Calculated properties

| crystal | symmetry | method | result |
|---|---|---|---|
| CsRb2CeI8 | P2/m, #10 | r²SCAN+rVV10 | closest Ce–I contact distance 3.01 Å; I–I nearest-neighbor distance 3.24 Å; closest Rb–I contact distance 3.58 Å; closest Cs–I contact distance 4.02 Å |
| K2ZnPu3O12 | P-1, #2 | r²SCAN+U | closest Pu–O contact distance 1.82 Å; closest Zn–O contact distance 2.02 Å; closest K–O contact distance 2.85 Å |
| Ru5Rh3 | Pmm2, #25 | r2SCAN | Ru–Ru nearest-neighbor distance 2.63 Å; closest Ru–Rh contact distance 2.65 Å; Rh–Rh nearest-neighbor distance 2.66 Å |
| CoGa2S4 | I-42m | r2SCAN | closest Co–S contact distance 2.28 Å; closest Ga–S contact distance 2.29 Å |
| HoPdSb | F-43m | r2SCAN | closest Ho–Pd contact distance 2.83 Å; closest Pd–Sb contact distance 2.83 Å |
| LaPO4 | P6222 | r2SCAN | closest P–O contact distance 1.54 Å; closest La–O contact distance 2.47 Å |
| NpO2Cl2 | Pnma, #62 | r2SCAN | closest Np–O contact distance 1.72 Å; closest Np–Cl contact distance 2.69 Å |
| Sc2MgHg | Fm-3m | r2SCAN | closest Sc–Hg contact distance 3.05 Å; closest Sc–Mg contact distance 3.05 Å |
| Rh4CuZnGa2 | P4/mmm, #123 | r2SCAN | closest Rh–Cu contact distance 2.58 Å; closest Rh–Ga contact distance 2.58 Å; closest Rh–Zn contact distance 2.58 Å |
| Pt8Cu2Ga | C2/m | r2SCAN | closest Pt–Cu contact distance 2.66 Å; closest Pt–Ga contact distance 2.68 Å |
| Sc2RuPt | P4/mmm, #123 | r2SCAN | closest Sc–Pt contact distance 2.80 Å; closest Sc–Ru contact distance 2.80 Å |
| C46H26Cl6 | P-1, #2 | r²SCAN+rVV10 | closest C–H contact distance 1.08 Å; C–C nearest-neighbor distance 1.39 Å; closest C–Cl contact distance 1.77 Å |